Computed values

formula	space group	system	method	remark	highest phonon wavenumber at q = 0 (without LO–TO splitting) [cm⁻¹]
Ca2PdAu	Fm-3m	+1% (110) biaxial strain	PET-OMat-S (machine-learned potential)	without LO-TO splitting	202